DFT results

| Crystal | Symmetry | System | Functional | Result | expt. |
|---|---|---|---|---|---|
| Pd4ZnCuAl2 | Cmmm, #65 | - | r2SCAN | ρ_calc 9.155 g/cc; mean nearest-neighbour (NN) spacing 2.634 Å; a 5.724 Å; lattice parameter b 6.756 Å; c-axis length 5.709 Å; mean bond length at the Cu site for 12-fold coordination 2.708 Å | - |
| Al2Ga2AsSb3 | Pmm2 | - | HSE06 | ρ_calc 4.783 g/cc; mean nearest-neighbour (NN) spacing 2.572 Å; a 4.272 Å; lattice parameter b 8.553 Å; c-axis length 6.021 Å; mean bond length at the Ga site for 4-fold coordination 2.614 Å | - |
| Sr2Ag2AsPO8 | Amm2 | - | HSE06 | ρ_calc 5.012 g/cc; mean nearest-neighbour (NN) spacing 1.844 Å; a 7.207 Å; lattice parameter b 6.004 Å; c-axis length 9.568 Å; mean bond length at the As site for 4-fold coordination 1.687 Å | - |
| Cs2HgSiSe4 | I-4 | - | HSE06 | ρ_calc 4.907 g/cc; mean nearest-neighbour (NN) spacing 2.680 Å; a 7.825 Å; c-axis length 8.957 Å; average nearest-neighbor distance at the 4-coordinate Si site 2.288 Å | - |
| Cd2ZnSeTe2 | I-4m2, #119 | - | r2SCAN | ρ_calc 5.608 g/cc; mean nearest-neighbour (NN) spacing 2.668 Å; a 4.429 Å; c-axis length 18.84 Å; average nearest-neighbor distance at the 4-coordinate Cd site 2.744 Å | - |
| La2ZrScGe2 | Immm | - | r2SCAN | ρ_calc 6.008 g/cc; mean nearest-neighbour (NN) spacing 3.013 Å; a 4.346 Å; lattice parameter b 4.363 Å; c-axis length 16.30 Å; average nearest-neighbor distance at the 8-coordinate Sc site 2.996 Å | - |
| HfZrVN3 | P-6m2, #187 | - | r2SCAN | ρ_calc 9.328 g/cc; mean nearest-neighbour (NN) spacing 2.187 Å; a 3.041 Å; c-axis length 16.12 Å; average nearest-neighbor distance at the 6-coordinate V site 2.142 Å | - |
| SrCaMgSe3 | C2/c, #15 | - | r2SCAN | ρ_calc 4.156 g/cc; mean nearest-neighbour (NN) spacing 2.855 Å; a 7.287 Å; lattice parameter b 12.51 Å; c-axis length 7.279 Å; angle between the a and c axes of the conventional cell 110.4 ° | - |
| Hg7S5Se2 | R3m, #160 | - | PBEsol | ρ_calc 7.763 g/cc; mean nearest-neighbour (NN) spacing 2.564 Å; a 4.204 Å; c-axis length 72.23 Å; average nearest-neighbor distance at the 4-coordinate Hg site 2.577 Å | - |
| Ca4Pd | Pm-3m, #221 | - | r2SCAN | ρ_calc 2.408 g/cc; mean nearest-neighbour (NN) spacing 3.079 Å; a 5.687 Å; average nearest-neighbor distance at the 6-coordinate Pd site 2.844 Å | - |
| Mg2AlIn3O8 | R-3m, #166 | - | r2SCAN | ρ_calc 5.433 g/cc; mean nearest-neighbour (NN) spacing 2.007 Å; a 6.216 Å; c-axis length 15.02 Å; average nearest-neighbor distance at the 6-coordinate In site 2.163 Å | - |
| TiHf2S2Se4 | C2, #5 | - | r2SCAN+rVV10 | ρ_calc 6.187 g/cc; mean nearest-neighbour (NN) spacing 2.526 Å; a 6.322 Å; lattice parameter b 10.93 Å; c-axis length 6.098 Å; angle between the a and c axes of the conventional cell 90.11 ° | - |
| Pb2AlTaO6 | Fm-3m, #225 | - | HSE06 | ρ_calc 9.913 g/cc; mean nearest-neighbour (NN) spacing 2.105 Å; a 7.837 Å; average nearest-neighbor distance at the 12-coordinate Pb site 2.771 Å | - |
| ZnHg4Se5 | I-4 | - | r2SCAN | ρ_calc 7.488 g/cc; mean nearest-neighbour (NN) spacing 2.566 Å; a 9.594 Å; c-axis length 6.084 Å; average nearest-neighbor distance at the 4-coordinate Zn site 2.462 Å | - |
| SrPt2Al9 | P6/mmm | - | r2SCAN | ρ_calc 5.191 g/cc; mean nearest-neighbour (NN) spacing 2.615 Å; a 8.147 Å; c-axis length 4.010 Å; average nearest-neighbor distance at the 9-coordinate Pt site 2.570 Å | - |
| LuZnAsO | P4/nmm, #129 | - | r2SCAN | ρ_calc 8.303 g/cc; mean nearest-neighbour (NN) spacing 2.368 Å; a 3.881 Å; c-axis length 8.799 Å; average nearest-neighbor distance at the 4-coordinate Lu site 2.206 Å | - |
| ZrIn2Al | I4/mmm, #139 | - | r2SCAN | ρ_calc 6.998 g/cc; mean nearest-neighbour (NN) spacing 2.927 Å; a 4.139 Å; c-axis length 9.634 Å; average nearest-neighbor distance at the 12-coordinate Al site 3.093 Å | - |
| KSbSe2 | R-3m | - | PBEsol | ρ_calc 4.646 g/cc; mean nearest-neighbour (NN) spacing 2.978 Å; a 4.153 Å; c-axis length 22.88 Å; average nearest-neighbor distance at the 6-coordinate K site 3.262 Å | - |
| In2AgZn | P4mm, #99 | - | r2SCAN | ρ_calc 8.089 g/cc; mean nearest-neighbour (NN) spacing 2.897 Å; a 3.097 Å; c-axis length 8.625 Å; mean distance between the In site and its first-shell neighbors 3.236 Å | - |
| Mg2Nb2Se7 | C2/m | - | HSE06 | ρ_calc 4.161 g/cc; mean nearest-neighbour (NN) spacing 2.480 Å; a 8.017 Å; lattice parameter b 11.82 Å; c-axis length 6.671 Å; angle between the a and c axes of the conventional cell 96.42 ° | - |
| Mn4Fe2AlPb | I4/mmm, #139 | - | PBEsol | ρ_calc 9.080 g/cc; mean nearest-neighbour (NN) spacing 2.603 Å; mean bond length at the Pb site for 12-fold coordination 2.638 Å; mean bond length at the Al site for 12-fold coordination 2.638 Å | - |
| Y4O | Pm-3m, #221 | - | PBEsol | ρ_calc 5.311 g/cc; mean nearest-neighbour (NN) spacing 2.642 Å; a 4.880 Å; mean distance between the Y site and its first-shell neighbors 3.113 Å | - |
| Si6CSn2Ge3 | C2, #5 | - | r2SCAN | ρ_calc 4.260 g/cc; mean nearest-neighbour (NN) spacing 2.227 Å; a 12.14 Å; lattice parameter b 5.497 Å; c-axis length 7.793 Å; angle between the a and c axes of the conventional cell 107.7 ° | - |
| La3Au3SbAs2H3 | R3, #146 | - | HSE06 | ρ_calc 9.131 g/cc; mean nearest-neighbour (NN) spacing 2.187 Å; a 7.657 Å; c-axis length 13.78 Å; mean bond length at the As site for 3-fold coordination 2.590 Å; mean bond length at the Sb site for 3-fold coordination 2.764 Å | - |
| fluorite-type PtAl2 | Fm-3m, #225 | uniaxial strain ε = -3.6% along [001] | r2SCAN | ρ_calc 8.110 g/cc; mean nearest-neighbour (NN) spacing 2.550 Å; shortest Pt–neighbor distance in the first coordination shell 2.550 Å; first-shell Pt bond distance (max.) 2.550 Å; mean transverse normal strain 1.384 % | unstrained PtAl2 (Fm-3m): density = 7.963 g/cm³ (X-ray) |
| Sn5C4Ge | I-4m2, #119 | - | r2SCAN | ρ_calc 6.515 g/cc; mean nearest-neighbour (NN) spacing 2.252 Å; a 3.713 Å; c-axis length 26.41 Å; mean distance between the Sn site and its first-shell neighbors 2.223 Å | - |
| TaVCo2Sb2 | P-4m2, #115 | - | r2SCAN | ρ_calc 9.626 g/cc; mean nearest-neighbour (NN) spacing 2.538 Å; a 4.165 Å; c-axis length 5.900 Å; average nearest-neighbor distance at the 4-coordinate Ta site 2.510 Å | - |
| β-Nb2C | - | - | r2SCAN | ρ_calc 7.795 g/cc; mean nearest-neighbour (NN) spacing 2.188 Å; a 5.431 Å; c-axis length 4.949 Å; mean bond length at the C site for 6-fold coordination 2.194 Å | a = 5.417, c = 4.972 Å (hexagonal); Nb2C (phase not stated): density = 7.7 g/cm³ |
| AcAg2BSeS3 | P1, #1 | - | r2SCAN | ρ_calc 6.250 g/cc; mean nearest-neighbour (NN) spacing 2.244 Å; a 5.986 Å; lattice parameter b 6.003 Å; c-axis length 6.020 Å; ⟨d_NN⟩ for S 1.927 Å | - |
| HgTl2ClF | I-4m2, #119 | - | r2SCAN | ρ_calc 7.231 g/cc; mean nearest-neighbour (NN) spacing 3.009 Å; mean bond length at the F site for 4-fold coordination 2.799 Å; mean bond length at the Cl site for 4-fold coordination 2.799 Å | - |
| TiSi2Se6 | P-31m, #162 | - | r2SCAN | ρ_calc 5.158 g/cc; mean nearest-neighbour (NN) spacing 2.466 Å; a 6.184 Å; c-axis length 5.617 Å; average nearest-neighbor distance at the 3-coordinate Se site 2.492 Å | - |
| InGaAl2SbAs3 | Cm | - | HSE06 | ρ_calc 4.713 g/cc; mean nearest-neighbour (NN) spacing 2.506 Å; a 13.85 Å; lattice parameter b 4.180 Å; c-axis length 7.226 Å; angle between the a and c axes of the conventional cell 99.82 ° | - |